DFT results

When Co3RuO8 (Immm) is calculated with r2SCAN, the elongation of the Wulff polyhedron is 1.14, the flatness of the Wulff polyhedron is 1.27, the Wulff area ratio A_{hkl}/A_total for the dominant form is 31 %, the area-weighted mean surface energy from the Wulff construction is 1.40 J m-2, the energy of formation of a 5 nm nanocrystal is -1.055 eV per atom and the equilibrium morphology sphericity is 0.91. When the (10-10) face of Cs2F6Hf (P-3m1, no. 164) is calculated with r2SCAN+rVV10, the γ_surf is 0.29 J m-2.